Simulation summary

SevenNet-0 (machine-learned potential) predicts that SrMg2CO (P3m1) (-0.8% biaxial strain in the (10-10) plane) has an elastic strain energy of 0.632 meV atom⁻¹ and an average in-plane stress (tensile positive) of -0.808 GPa.
GGA-PBEsol gives Al1 Ga2 N3 (P3m1) an a-axis length of 3.158 Å, a unit cell dimension c of 15.37 Å, a ρ$_{calc}$ of 5.215 g/cm3 and a mean NN distance of 1.920 Å.